Computed values

When an O dopant on a C site neighboring a Ti dopant on a Si site in 4H-SiC (4H polytype, charge +2, on the C site with 4 Si at 1.88 to 1.90 Å and the Si site with 4 C at 1.88 to 1.89 Å) is calculated with r2SCAN (remark: such values missed their lab check), the initial-state Si 2p core-level shift (CLS) in binding energy vs. pristine bulk, mean over 2 atoms 3.3 Å from the defect centre is 0.77 eV, the initial-state C 1s core-level shift (CLS) in binding energy vs. pristine bulk, mean over 2 atoms 3.6 Å from the defect centre is 0.94 eV and the initial-state C 1s core-level shift (CLS) in binding energy vs. pristine bulk, mean over 2 atoms 3.8 Å from the defect centre is 0.89 eV.